First-principles data

Calculations on Zr2HfIn3 in P4/mmm with r2SCAN meta-GGA yield a theoretical electronic band gap of 0.00 eV.

Calculations on the cadmium mercury beryllium sulfide Cd2HgBe2S5 in R3m with HISS yield a theoretical electronic band gap of 2.49 eV.